Calculated properties

amorphous InGaZnO4 (cooled at 3 K/ps), H atom (of a hydroxyl; nearest O at 0.969 and 2.21 Å; its O has Zn at 2.02 Å (which has 4 O), In at 2.15 Å (6 O), In at 2.46 Å (6 O)) at interstitial H (charge +1; as a hydroxyl; nearest metals Zn at 2.4 Å, In at 2.6 Å, In at 2.7 Å, In at 2.8 Å and In at 2.8 Å) by HSE06 on r2SCAN geometries (remark: such values missed their lab check, which had only other elements; a learned potential made the glass) => ²H quadrupole coupling C_Q (eQV_zz/h) 0.290 MHz, electric field gradient asymmetry parameter 0.04